Simulation summary

crystal, symmetry, case, method, remark, result
SiC, F-43m, "S on C's site at the Si core of the 90° Shockley partial, Burgers vector 1/6⟨112⟩, line along ⟨110⟩, glide plane (111), core structure: glide set, with the double-period reconstruction, one defect per 12.3 Å of line", r2SCAN, this method missed its lab check in Si, binding energy to the dislocation in charge state +2 (positive = attractive) 1.25 eV
silicon, #227, "interstitial Au at the perfect screw dislocation, Burgers vector 1/2⟨110⟩, line along ⟨110⟩, core structure: glide set, reconstructed with a double period, one defect per 15.4 Å of line", HSE06 on r2SCAN geometries, the same calculation in r2SCAN missed its lab check, binding energy to the dislocation in charge state +1 (positive = attractive) 2.11 eV; binding energy to the dislocation in charge state 0 (positive = attractive) 2.35 eV; binding energy to the dislocation in charge state -1 (positive = attractive) 2.61 eV